| compound | space group | system | method | remark | result |
|---|---|---|---|---|---|
| ordered Hf0.5Zr0.5O2 | Pc, #7 | Hf-site Sb, polar orthorhombic phase, Hf and Zr in alternate (001) planes, charge 0, spin 1/2, about C1 symmetry, nucleus: Hf with 7 O at 2.06 to 2.26 Å, 3.69 Å from the atom with the most spin | r2SCAN on HSE06 geometries | this charge is never the stable one | net unpaired spin inside the atomic Voronoi polyhedron 0.005 electrons |
| 4H-silicon carbide | - | Si-site vanadium, 4H polytype, charge 0, spin 1/2, on the quasi-cubic site of Si, about Cs symmetry, nucleus: Si with 4 C at 1.87 to 1.89 Å, 3.09 Å from the atom with the most spin, mean of 2 alike, the higher in isotropic coupling's size of 2 such | DD-PBE0 on HSE06 geometries | - | net unpaired spin inside the atomic Voronoi polyhedron 0.007 electrons |
| HfO2 | Pca21 | Y on Hf's site, charge 0, spin 1/2, about C1 symmetry, nucleus: Hf with 7 O at 2.03 to 2.25 Å, 2.25 Å from the atom with the most spin | PBEsol on HSE06 geometries | a lower, rearranged state exists; the defect's images may have set the spin's place; the electron may be partly the host's own | net unpaired spin inside the atomic Voronoi polyhedron -0.004 electrons |
| rutile stannic oxide | P42/mnm, #136 | Sn-site Al neighboring Sn-site Al, charge 0, spin 1, about C1 symmetry, nucleus: Sn with 6 O at 2.02 to 2.26 Å, 4.86 Å from the atom with the most spin | HSE06 hybrid DFT | - | net unpaired spin inside the atomic Voronoi polyhedron -0.006 electrons; s-orbital spin population in the atom's PAW sphere -0.003 electrons; site-projected net spin of p character (PAW sphere) -0.005 electrons; d contribution to the site's PAW-sphere spin magnetisation -0.002 electrons; f-electron spin density integrated over the atomic PAW sphere 0.001 electrons |
| zircon-type ZrSiO4 | - | Zr-site La, charge +1, spin 1, about C1 symmetry, nucleus: Si with 4 O at 1.60 to 1.65 Å, 1.65 Å from the atom with the most spin | HSE06 hybrid DFT | the defect's images may have set the spin's place | net unpaired spin inside the atomic Voronoi polyhedron -0.008 electrons; s-orbital spin population in the atom's PAW sphere -0.003 electrons; site-projected net spin of p character (PAW sphere) -0.007 electrons; d contribution to the site's PAW-sphere spin magnetisation 0.001 electrons |
| monoclinic zirconium dioxide | P21/c, #14 | Zr-site Nb neighboring O-site C, charge -2, spin 1/2, on the O site with 4 Zr at a mean 2.21 Å, about C1 symmetry, nucleus: Zr with 7 O at 2.06 to 2.27 Å, 3.46 Å from the atom with the most spin | PBEsol on HSE06 geometries | - | net unpaired spin inside the atomic Voronoi polyhedron 0.015 electrons |
| hafnon (hafnium orthosilicate) | - | O-site N neighboring O-site N, charge -1, spin 1/2, about C1 symmetry, nucleus: Hf with 2 N at 2.03 to 2.24 Å and 6 O at 2.15 to 2.36 Å, 2.24 Å from the atom with the most spin | HSE06 hybrid DFT | this charge is never the stable one | net unpaired spin inside the atomic Voronoi polyhedron -0.020 electrons; s-orbital spin population in the atom's PAW sphere -0.001 electrons; site-projected net spin of p character (PAW sphere) -0.001 electrons; d contribution to the site's PAW-sphere spin magnetisation -0.020 electrons |
| sapphire (aluminum oxide) | - | Co interstitial defect, charge +2, spin 3/2, about Ci symmetry, nucleus: Al with 6 O at 1.83 to 2.01 Å, 3.69 Å from the atom with the most spin, mean of 2 alike | DD-PBE0 on HSE06 geometries | - | net unpaired spin inside the atomic Voronoi polyhedron 0.002 electrons |
| zinc-blende gallium(III) arsenide | - | Ga-site Au, charge 0, spin 1, about C3v symmetry, nucleus: As with 3 Ga at 2.42 to 2.43 Å and 1 Au at 2.47 Å, 2.47 Å from the atom with the most spin | HSE06 hybrid DFT | the ground state is unsure; sensitive to the k-mesh | net unpaired spin inside the atomic Voronoi polyhedron 0.028 electrons; s-orbital spin population in the atom's PAW sphere -0.002 electrons; site-projected net spin of p character (PAW sphere) 0.012 electrons; d contribution to the site's PAW-sphere spin magnetisation 0.003 electrons |
| zinc-blende SiGe | F-43m | interstitial Cr, an ordered alloy, charge +1, spin 5/2, about Td symmetry, nucleus: Si with 4 Ge at 2.40 Å, 4.62 Å from the atom with the most spin, mean of 12 alike | HSE06 hybrid DFT | - | net unpaired spin inside the atomic Voronoi polyhedron 0.007 electrons; s-orbital spin population in the atom's PAW sphere 0.001 electrons; site-projected net spin of p character (PAW sphere) 0.001 electrons; d contribution to the site's PAW-sphere spin magnetisation 0.001 electrons |
| MgO | Fm-3m | Li on Mg's site next to Li on Mg's site, charge -1, spin 1/2, about C2v symmetry, nucleus: Mg with 6 O at 2.04 to 2.13 Å, 2.1 Å from the atom with the most spin, mean of 2 alike | PBEsol on HSE06 geometries | HSE06, which gave the structure, may spread the hole too far | net unpaired spin inside the atomic Voronoi polyhedron 0.001 electrons |
| C (carbon) | Fd-3m, #227 | substitutional Be dopant neighboring a substitutional Be dopant, charge +1, spin 1/2, about Cs symmetry, nucleus: C with 3 C at 1.50 to 1.53 Å and 1 Be at 1.86 Å, 2.71 Å from the atom with the most spin, mean of 2 alike | r2SCAN on HSE06 geometries | - | net unpaired spin inside the atomic Voronoi polyhedron 0.097 electrons |